We ran rev-vdW-DF2 on the surface reaction CH3N(C)CH2* + O* ⟶ CH3N(C)CH* + OH* on the Ru(0001) slab (remark: not checked against measurements) and found that its surface reaction energy ΔE, each adsorbate in its own cell is 0.70 eV. When the reaction MoCl5 → MoCl4* + Cl* at a full inhibitor layer of CF3COOH (bound by CF3COOH → C2OF3* + O* + ½ H2; 3.9 per nm²), less one molecule per cell, on bare Mo(110) (1.54 nm² cell) is calculated with r2SCAN+rVV10 (remark: not checked against measurements; the inhibitors move aside, over an unknown barrier), the E(adsorbed products) − E(separated reactants) is -2.27 eV.